Simulation summary

formula  system  functional  remark  biaxial strain sensitivity of the activation energy for migration, (110) plane, tension positive, signed minimum over orientations [meV/%]  rate of change of the diffusion barrier with equibiaxial tensile strain in the (110) plane, highest value over orientations [meV/%]  slope of the hopping barrier versus tensile strain for uniaxial loading along [100] [meV/%]
Nb  vacancy-mediated cobalt diffusion on the niobium sublattice, path: the lowest for long-range travel  DFT-PBEsol  this method makes the host too soft in shear; an unconfirmed saddle; this method missed its lab check  -37  10  -9